Compound; Case; Method; Remark; Result
amorphous InGaZnO4; O atom (neighbours Zn at 1.89 Å (which has 4 O), In at 2.22 Å (6 O), In at 2.23 Å (6 O), In at 2.27 Å (6 O)), undefected host, quenched structure no. 8, broadening width 1 eV, energies corrected to reproduce the experimental peak in ZnO; r²SCAN with half a core hole; "such values missed their lab check; a learned potential made the glass"; "rising-edge energy at 0.25 Mb in the O K-edge absorption spectrum 531.94 eV; center of gravity of the O K-edge absorption from 528 to 548 eV 538.28 eV; energy of the 1st of 4 peaks in the oxygen K-edge X-ray absorption spectrum 534.2 eV; O K-edge photoabsorption peak location (no. 2 of 4) 537.9 eV; O K-edge photoabsorption peak location (no. 3 of 4) 540.8 eV; O K-edge XAS peak position (4th of 4 peaks) 545.3 eV"
amorphous In-Ga-Zn oxide (In:Ga:Zn = 5:1:6); O atom (neighbours Ga at 1.88 Å (which has 4 O), Zn at 2.02 Å (4 O), In at 2.15 Å (6 O), Zn at 2.19 Å (5 O)), defect-free, quenched sample 2, 1 eV broadening, energy scale calibrated to ZnO's measured peak; r²SCAN with a full core hole; "such values missed their lab check; a learned potential made the glass"; "rising-edge energy at 0.25 Mb in the O K-edge absorption spectrum 532.32 eV; center of gravity of the O K-edge absorption from 528 to 548 eV 538.36 eV; energy of the 1st of 2 peaks in the oxygen K-edge X-ray absorption spectrum 535.0 eV; O K-edge photoabsorption peak location (no. 2 of 2) 538.7 eV"
In-Ga-Zn oxide (amorphous, 1:3:6 metal atomic ratio); O atom (neighbours Ga at 1.87 Å (which has 4 O), Zn at 1.94 Å (4 O), In at 2.12 Å (5 O)), undefected host, quenched structure no. 1, broadening width 1 eV, energies corrected to reproduce the experimental peak in ZnO; r²SCAN with half a core hole; "such values missed their lab check; a learned potential made the glass"; "rising-edge energy at 0.25 Mb in the O K-edge absorption spectrum 531.32 eV; center of gravity of the O K-edge absorption from 528 to 548 eV 538.98 eV; energy of the 1st of 3 peaks in the oxygen K-edge X-ray absorption spectrum 535.5 eV; O K-edge photoabsorption peak location (no. 2 of 3) 538.8 eV; O K-edge photoabsorption peak location (no. 3 of 3) 541.8 eV"
amorphous In2O3; "O atom (neighbours In at 2.04 Å (which has 5 O), In at 2.24 Å (5 O), In at 2.26 Å (6 O), In at 2.29 Å (7 O); 2.7 Å from the defect) at an O vacancy (charge 0; the missing O was bonded to 4 In; nearest metals In at 1.6 Å, In at 1.8 Å, In at 2.4 Å, In at 2.5 Å and In at 3.7 Å), 1 eV line broadening, absolute energy scale set by the measured peak of ZnO"; r²SCAN with half a core hole; "such values missed their lab check; a learned potential made the glass"; "rising-edge energy at 0.25 Mb in the O K-edge absorption spectrum 530.93 eV; center of gravity of the O K-edge absorption from 528 to 548 eV 538.40 eV; energy of the 1st of 4 peaks in the oxygen K-edge X-ray absorption spectrum 533.4 eV; O K-edge photoabsorption peak location (no. 2 of 4) 537.8 eV; O K-edge photoabsorption peak location (no. 3 of 4) 540.0 eV; O K-edge XAS peak position (4th of 4 peaks) 545.0 eV"
amorphous indium zinc oxide with an atomic In:Zn ratio of 1:3; "O atom (neighbours In at 2.13 Å (which has 6 O), In at 2.15 Å (6 O), In at 2.16 Å (6 O), Zn at 2.28 Å (3 O); 3.62 Å from the defect) at an O vacancy (charge 0; the missing O was bonded to 1 In and 3 Zn; nearest metals Zn at 1.7 Å, Zn at 1.9 Å, In at 2.2 Å, Zn at 2.4 Å and Zn at 3.1 Å), 1 eV line broadening, absolute energy scale set by the measured peak of ZnO"; r²SCAN with a full core hole; "such values missed their lab check; a learned potential made the glass; it may ionize in a larger cell"; "rising-edge energy at 0.25 Mb in the O K-edge absorption spectrum 531.54 eV; center of gravity of the O K-edge absorption from 528 to 548 eV 538.17 eV; energy of the 1st of 3 peaks in the oxygen K-edge X-ray absorption spectrum 533.9 eV; O K-edge photoabsorption peak location (no. 2 of 3) 538.1 eV; O K-edge photoabsorption peak location (no. 3 of 3) 545.3 eV"
In-Ga-Zn oxide (amorphous, 2:1:2 metal atomic ratio); "O atom (neighbours Zn at 2.00 Å (which has 4 O), Zn at 2.03 Å (4 O), In at 2.08 Å (4 O), In at 2.20 Å (5 O); 2.93 Å from the defect) at an O vacancy (charge 0; the missing O was bonded to 2 In and 2 Zn; nearest metals Zn at 1.8 Å, In at 1.9 Å, Zn at 2.2 Å, In at 2.5 Å and In at 2.9 Å), 1 eV line broadening, absolute energy scale set by the measured peak of ZnO"; r²SCAN with half a core hole; "such values missed their lab check; a learned potential made the glass; it may ionize in a larger cell"; "rising-edge energy at 0.25 Mb in the O K-edge absorption spectrum 531.75 eV; center of gravity of the O K-edge absorption from 528 to 548 eV 538.68 eV; energy of the 1st of 4 peaks in the oxygen K-edge X-ray absorption spectrum 533.3 eV; O K-edge photoabsorption peak location (no. 2 of 4) 536.9 eV; O K-edge photoabsorption peak location (no. 3 of 4) 542.8 eV; O K-edge XAS peak position (4th of 4 peaks) 547.1 eV"
In-Ga-Zn oxide (amorphous, 5:1:3 metal atomic ratio); O atom (neighbours Ga at 1.85 Å (which has 4 O), Zn at 1.97 Å (4 O), In at 2.24 Å (6 O), Zn at 2.47 Å (4 O)), undefected host, quenched structure no. 2, broadening width 1 eV, energies corrected to reproduce the experimental peak in ZnO; r²SCAN with a full core hole; "such values missed their lab check; a learned potential made the glass"; "rising-edge energy at 0.25 Mb in the O K-edge absorption spectrum 532.00 eV; center of gravity of the O K-edge absorption from 528 to 548 eV 538.12 eV; energy of the 1st of 2 peaks in the oxygen K-edge X-ray absorption spectrum 534.0 eV; O K-edge photoabsorption peak location (no. 2 of 2) 537.0 eV"
In-Ga-Zn oxide (amorphous, 1:1:2 metal atomic ratio); "O atom (neighbours Zn at 1.94 Å (which has 3 O), Zn at 1.96 Å (4 O), Zn at 2.11 Å (4 O), Zn at 2.26 Å (4 O); 2.72 Å from the defect) at an O vacancy (charge 0; the missing O was bonded to 1 In, 1 Ga and 2 Zn; nearest metals Ga at 1.7 Å, Zn at 1.7 Å, In at 1.8 Å, Zn at 2.3 Å and In at 3.4 Å), 1 eV line broadening, absolute energy scale set by the measured peak of ZnO"; r²SCAN with half a core hole; "such values missed their lab check; a learned potential made the glass"; "rising-edge energy at 0.25 Mb in the O K-edge absorption spectrum 531.72 eV; center of gravity of the O K-edge absorption from 528 to 548 eV 538.30 eV; energy of the 1st of 3 peaks in the oxygen K-edge X-ray absorption spectrum 535.2 eV; O K-edge photoabsorption peak location (no. 2 of 3) 537.3 eV; O K-edge photoabsorption peak location (no. 3 of 3) 542.7 eV"